formula & symmetry & functional & remark & energy of mixing from PdPt6 and PdFe6 in the C2/m structure [meV/atom] \\
\hline
PdFe$_{5}$Pt & Cm & r2SCAN meta-GGA & doubtful: it includes the strain energy of another functional's geometry & -87.84 \\
PdFe4Pt2 & Cm & r2SCAN meta-GGA & doubtful: it includes the strain energy of another functional's geometry & -168.3 \\